Simulation summary

cubic ordered ZnSe₀.₂₅S₀.₇₅ [P4̄3m], Mg at the Zn position, ordered alloy; r2SCAN; net atomic charge of Mg from Bader analysis, defect charge state 0 1.67 e
BiSbTe3 [P2/m], interstitial Mg, an ordered alloy; r²SCAN+rVV10; net atomic charge of Mg from Bader analysis, defect charge state +2 1.62 e